Crystal	Space group	Functional	Result
K5TlCl6	C2/m	r²SCAN+rVV10	electron mass (at 7° from a) 0.82 m_e; electron mass (along b) 0.84 m_e; electron mass (at 7° from the normal to the ab plane) 1.9 m_e
C2H10As2N2O4	C2/c	r²SCAN+rVV10	electron mass (at 5° from the normal to the bc plane) 0.91 m_e; electron mass (along b) 1.6 m_e; electron mass (at 5° from c) 5.0 m_e
BaAg2Te2	P-3m1	r²SCAN+rVV10	electron mass (in the ab plane) 0.15 m_e; electron mass (along c) 0.19 m_e
Mg3ZnO4	Pmmm	r2SCAN	electron mass (along c) 0.34 m_e; electron mass (along a) 0.35 m_e; electron mass (along b) 0.35 m_e
CdSiN2	I-42d	r2SCAN	electron mass (in the ab plane) 0.33 m_e; electron mass (along c) 0.34 m_e
PuMgBr6	P-31m	r²SCAN+rVV10	electron mass (along c) 13 m_e
BaCuAmO5B	P4bm	r2SCAN	electron mass (in the ab plane) 1.1 m_e
C18H22N2O4	P-1	r²SCAN+rVV10	electron mass (along [110]) 1.8 m_e; electron mass (at 3° from [1−10]) 2.7 m_e
HfNaRbS3	C2/c	r²SCAN+rVV10	electron mass (at 4° from [10−1]) 0.73 m_e; electron mass (at 2° from [101]) 2.2 m_e; electron mass (along b) 2.8 m_e
C18H14FNO4	P21	r²SCAN+rVV10	electron mass (along b) 3.4 m_e; electron mass (along a) 3.5 m_e
Rb2SiS4	C2/m	r²SCAN+rVV10	electron mass (along b) 1.2 m_e; electron mass (at 14° from the normal to the bc plane) 1.3 m_e; electron mass (at 14° from c) 4.8 m_e
narsarsukite (TiNa2Si4O11)	-	r2SCAN	electron mass (along c) 0.88 m_e
CuKTe	P63/mmc	r²SCAN+rVV10	electron mass (in the ab plane) 0.12 m_e; electron mass (along c) 0.41 m_e
Sb2S3 (antimony(III) sulfide)	C2/m	r²SCAN+rVV10	electron mass (at 29° from a) 0.39 m_e; electron mass (along b) 0.43 m_e; electron mass (at 29° from the normal to the ab plane) 0.82 m_e
C6H11I3N2	P-1	r²SCAN+rVV10	electron mass (along b) 0.14 m_e
SnPdS4	P2/m	r²SCAN+rVV10	electron mass (along b) 0.36 m_e; electron mass (at 8° from [10−1]) 0.43 m_e; electron mass (at 9° from [101]) 0.55 m_e
MgBaH4	Cmcm	r2SCAN	electron mass (along b) 0.68 m_e; electron mass (along a) 0.83 m_e; electron mass (along c) 0.92 m_e
ZnYCsTe3	Cmcm	r²SCAN+rVV10	electron mass (along a) 0.23 m_e; electron mass (along c) 1.2 m_e; electron mass (along b) 4.9 m_e
CsGeSbBr6	P312	r²SCAN+rVV10	electron mass (in the ab plane) 0.70 m_e; electron mass (along c) 1.7 m_e
TiZr3Ba4O12	P4/mmm	r2SCAN	electron mass (in the ab plane) 0.55 m_e
Au2SrGeS4	I222	r²SCAN+rVV10	electron mass (along a) 0.26 m_e; electron mass (along b) 0.32 m_e; electron mass (along c) 0.39 m_e
RbKHg2Br6	R3	r²SCAN+rVV10	electron mass (in the ab plane) 0.38 m_e; electron mass (along c) 0.29 m_e
cryolite-type CuNa3F6	P21/c	r2SCAN	electron mass (along b) 12 m_e; electron mass (at 10° from a) 20 m_e; electron mass (at 10° from the normal to the ab plane) 29 m_e
InMoO4	Cmmm	r²SCAN+U	electron mass (along a) 0.85 m_e; electron mass (along c) 2.3 m_e; electron mass (along b) 7.4 m_e